Computed values

With DFT-r2SCAN, we obtain for La₂AgIn [Fm3̄m] a nearest neighbours (La–Ag) of 3.38 Å and a nearest neighbours (La–In) of 3.38 Å.
With DFT-r2SCAN, we obtain for Zr₃Co₂Al₅ [P4/mbm] a nearest neighbours (Co–Al) of 2.52 Å, a nearest neighbours (Zr–Co) of 2.58 Å and a nearest neighbours (Zr–Al) of 2.86 Å.
With r2SCAN+rVV10, we obtain for RbNa₂CeBr₈ [P2/m] a nearest neighbours (Ce–Br) of 2.78 Å, a nearest neighbours (Na–Br) of 2.91 Å, a nearest neighbours (Br–Br) of 3.01 Å and a nearest neighbours (Rb–Br) of 3.40 Å.
With DFT-r2SCAN, we obtain for WGaAl₄ [P6₃22] a nearest neighbours (Ga–Al) of 2.72 Å, a nearest neighbours (W–Al) of 2.72 Å and a nearest neighbours (Al–Al) of 2.74 Å.